With EAM (force field), we obtain for Pd4Au5 (I4/mmm) an isotropic shear modulus μ (Hill approximation) of 35.41 GPa, a VRH Young's modulus of 99.53 GPa, an elastic tensor component C11 of 235.4 GPa, an elastic tensor component C12 of 128.3 GPa, an elastic tensor component C13 of 162.1 GPa and an elastic tensor component C33 of 201.2 GPa.
Calculations on Al2Ga5Sb7 (I-4m2) with GGA-PBEsol yield an isotropic shear modulus μ (Hill approximation) of 30.66 GPa, a VRH Young's modulus of 76.92 GPa, an elastic tensor component C11 of 98.63 GPa and an elastic tensor component C12 of 20.02 GPa.
Calculations on Ga2Si2O7 (P21/c) with GGA-PBEsol yield an isotropic shear modulus μ (Hill approximation) of 64.34 GPa, a VRH Young's modulus of 163.9 GPa, a Poisson's ratio (Hill) of 0.274, a speed of sound (longitudinal, polycrystalline) of 6.994 km/s and a transverse elastic wave velocity in the polycrystal of 3.905 km/s.
With MACE-MPA-0 (machine-learned potential), we obtain for Ag2Ga3RhY3 (P-62m) an isotropic shear modulus μ (Hill approximation) of 30.80 GPa, a VRH Young's modulus of 81.57 GPa, an elastic tensor component C11 of 113.8 GPa, an elastic tensor component C12 of 56.12 GPa, an elastic tensor component C13 of 63.64 GPa and an elastic tensor component C33 of 101.1 GPa.
With PET-OMAD-S (machine-learned potential), we obtain for Bi2NTi6 (P-3m1) an isotropic shear modulus μ (Hill approximation) of 32.60 GPa, a VRH Young's modulus of 89.07 GPa, an elastic tensor component C11 of 156.5 GPa, an elastic tensor component C12 of 75.05 GPa, an elastic tensor component C13 of 82.33 GPa and an elastic tensor component C33 of 221.5 GPa.
Calculations on Pb4Se5Sn (C2/m) with PET-MAD-S 1.6 (machine-learned potential) yield an isotropic shear modulus μ (Hill approximation) of 22.70 GPa, a VRH Young's modulus of 58.77 GPa, a Poisson's ratio (Hill) of 0.294, a speed of sound (longitudinal, polycrystalline) of 3.194 km/s, a transverse elastic wave velocity in the polycrystal of 1.724 km/s and an elastic-constant Debye temperature TD of 186.1 K.
With PET-OMat-S (machine-learned potential), we obtain for Mg2In7 (P-31m) an isotropic shear modulus μ (Hill approximation) of 8.62 GPa, a VRH Young's modulus of 23.86 GPa, an elastic tensor component C11 of 41.94 GPa, an elastic tensor component C12 of 26.63 GPa, an elastic tensor component C13 of 28.32 GPa and an elastic tensor component C33 of 67.87 GPa.
With MACE-MPA-0 (machine-learned potential), we obtain for Al3Ge2Sc3Zn (P-62m) an isotropic shear modulus μ (Hill approximation) of 51.59 GPa, a VRH Young's modulus of 130.1 GPa, an elastic tensor component C11 of 143.2 GPa, an elastic tensor component C12 of 63.44 GPa, an elastic tensor component C13 of 60.22 GPa and an elastic tensor component C33 of 160.5 GPa.
Calculations on Sc2Ti2Cu8InGa3 (I4/mmm) with PET-OMat-S (machine-learned potential) yield an isotropic shear modulus μ (Hill approximation) of 20.35 GPa, a VRH Young's modulus of 56.83 GPa, a max. Γ phonon freq. (computed cell) of 266.1 cm⁻¹, an alloy formation enthalpy from the P4/mmm parent compounds ScTiCu4In2 and ScTiCu4Ga2 of 11.45 meV atom⁻¹, a Poisson's ratio (Hill) of 0.396 and a speed of sound (longitudinal, polycrystalline) of 4.144 km/s.
Calculations on AsBrMgTe2 (C2/m) with MACE-MPA-0 (machine-learned potential) yield an isotropic shear modulus μ (Hill approximation) of 8.97 GPa, a VRH Young's modulus of 22.25 GPa, a max. Γ phonon freq. (computed cell) of 252.4 cm⁻¹, a Poisson's ratio (Hill) of 0.241, a speed of sound (longitudinal, polycrystalline) of 2.455 km/s and a transverse elastic wave velocity in the polycrystal of 1.434 km/s.
Calculations on AuNi2Zr2 (P4/mbm) with PET-OMat-S (machine-learned potential) yield an isotropic shear modulus μ (Hill approximation) of 54.77 GPa, a VRH Young's modulus of 146.1 GPa, an elastic tensor component C11 of 219.1 GPa, an elastic tensor component C12 of 98.59 GPa, an elastic tensor component C13 of 126.0 GPa and an elastic tensor component C33 of 183.0 GPa.
With MACE-MPA-0 (machine-learned potential), we obtain for Ag4GeSb3Te8 (R-3m) an isotropic shear modulus μ (Hill approximation) of 16.88 GPa, a VRH Young's modulus of 45.04 GPa, an elastic tensor component C11 of 71.76 GPa, an elastic tensor component C12 of 32.35 GPa, an elastic tensor component C13 of 34.58 GPa and an elastic tensor component C33 of 61.44 GPa.
Calculations on LiAgAl2S4 (I-4) with PET-OMAD-S+D3(BJ) (machine-learned potential) yield an isotropic shear modulus μ (Hill approximation) of 20.58 GPa, a VRH Young's modulus of 55.59 GPa, an elastic tensor component C11 of 81.64 GPa, an elastic tensor component C12 of 52.13 GPa, an elastic tensor component C13 of 54.09 GPa and an elastic tensor component C33 of 75.78 GPa.
Calculations on LaPd2RhSn3Y2 (Amm2) with PET-OMat-S (machine-learned potential) yield an isotropic shear modulus μ (Hill approximation) of 32.96 GPa, a VRH Young's modulus of 88.30 GPa, a Poisson's ratio (Hill) of 0.340, a speed of sound (longitudinal, polycrystalline) of 4.091 km/s, a transverse elastic wave velocity in the polycrystal of 2.017 km/s and an elastic-constant Debye temperature TD of 238.8 K.
Calculations on Al5Co2Ir3 (C2/m) with MACE-MPA-0 (machine-learned potential) yield an isotropic shear modulus μ (Hill approximation) of 106.2 GPa, a VRH Young's modulus of 275.0 GPa, a max. Γ phonon freq. (computed cell) of 344.8 cm⁻¹, a Poisson's ratio (Hill) of 0.295, a speed of sound (longitudinal, polycrystalline) of 5.872 km/s and a transverse elastic wave velocity in the polycrystal of 3.168 km/s.
Calculations on B8CrNb (C2/m) with PET-OMat-S (machine-learned potential) yield an isotropic shear modulus μ (Hill approximation) of 199.0 GPa, a VRH Young's modulus of 470.5 GPa, a max. Γ phonon freq. (computed cell) of 898.1 cm⁻¹, an alloy formation enthalpy from the Immm parent compounds CrB4 and NbB4 of 51.00 meV atom⁻¹, a Poisson's ratio (Hill) of 0.182 and a speed of sound (longitudinal, polycrystalline) of 10.57 km/s.